## (110) NTi surface, film thickness 8.9 Å
GGA-PBE results
average DOS within approximately ±0.2 eV of the Fermi level: 0.396 states/eV per atom